Q: What does DFT (PBEsol) give for SrRuIrAs<sub>2</sub> (No. 119) (constrained to the BaRuIrAs<sub>2</sub> lattice)?
A: The phonon-limited resistivity at 300 K is 63 μΩ cm.

Q: What does DFT (PBEsol) give for WTi<sub>3</sub>CN (Imm2)?
A: The phonon-limited resistivity at 300 K is 34 μΩ cm.

Task: estimate the DFT (PBEsol) result for HfTaNbC<sub>3</sub> (No. 156).
Answer: phonon-limited resistivity at 300 K 19 μΩ cm

Task: estimate the r2SCAN meta-GGA result for BaNi<sub>3</sub>Zn<sub>2</sub> (No. 191).
Answer: phonon-limited resistivity at 300 K 15 μΩ cm

Q: What does DFT (PBEsol) give for CaPtP (P63/mmc)?
A: The phonon-limited resistivity at 300 K is 27 μΩ cm.

Q: What does r2SCAN meta-GGA give for BaRuIrAs<sub>2</sub> (No. 119)?
A: The phonon-limited resistivity at 300 K is 47 μΩ cm.

Task: estimate the r2SCAN meta-GGA result for LaYSiSe (No. 160) (constrained to the LaYGeSe lattice) (remark: doubtful).
Answer: phonon-limited resistivity at 300 K 63 μΩ cm

Task: estimate the r2SCAN meta-GGA result for V3B4 (Immm) (on the lattice of Ti3B4).
Answer: phonon-limited resistivity at 300 K 21 μΩ cm

Q: What does DFT (PBEsol) give for V<sub>3</sub>WGa<sub>2</sub>C<sub>2</sub> (No. 156)?
A: The phonon-limited resistivity at 300 K is 19 μΩ cm.

Task: estimate the r2SCAN meta-GGA result for V<sub>6</sub>MoRh (No. 65).
Answer: phonon-limited resistivity at 300 K 16 μΩ cm

Task: estimate the DFT (PBEsol) result for MAX-phase Ti<sub>2</sub>AlN.
Answer: phonon-limited resistivity at 300 K 18 μΩ cm
Measurements on it find a resistivity of 25 μΩ cm (300 K, residual resistivity ratio 8.6).

Q: What does r2SCAN meta-GGA give for NbCuZn (No. 187)?
A: The phonon-limited resistivity at 300 K is 42 μΩ cm.

Q: What does DFT (PBEsol) give for TiMoGe4 (F222)?
A: The phonon-limited resistivity at 300 K is 53 μΩ cm.

Q: What does r2SCAN meta-GGA give for InGeSbTe3 (P3m1) (on the lattice of InGeGaTe3)?
A: The phonon-limited resistivity at 300 K is 49 μΩ cm.

Q: What does r2SCAN meta-GGA give for Cd<sub>5</sub>Ag (No. 187) (constrained to the Au<sub>5</sub>Ag lattice)?
A: The phonon-limited resistivity at 300 K is 4 μΩ cm.

Q: What does DFT (PBEsol) give for LaMg<sub>2</sub>Ag<sub>4</sub> (No. 139)?
A: The phonon-limited resistivity at 300 K is 18 μΩ cm.